Computed values

We ran DFT-PBEsol on Ga5As4Sb (I-4m2) and found that its stiffness matrix element C44 is 49.33 GPa, its Poisson's ratio (Voigt–Reuss–Hill average) is 0.245, its estimated Vickers hardness (empirical correlation) is 5.994 GPa, its vL (polycrystal) is 4.676 km/s, its isotropic aggregate VS is 2.717 km/s and its ΘD (elastic) is 312.1 K.